DFT results

formula  symmetry  system  functional  relative volume variation [%]
rhombohedral Ta$_6$NbC$_7$  R$\bar{3}$m  at 9 GPa  r²SCAN  -2.523
ZnHgSSe  P3m1  at 1.5 GPa  r²SCAN  -2.328